Computed values

compound; symmetry; method; result
Ti6MnTe2 (titanium manganese telluride); P-62m; DFT-r2SCAN; average spin moment per Mn atom including induced moments 2.83 μB
Na4Al3Si3O12I; P-43n; DFT-HSE06; calculated VBM–CBM gap 5.47 eV